compound, symmetry, system, method, mean outward NN displacement Δr around the defect [Å], maximum displacement of a host atom from its unrelaxed position [Å]
NbW2Mo2, I4mm, "V(W)⁰ defect (14-fold site), 25 atoms per supercell", PBE, -0.019, 0.059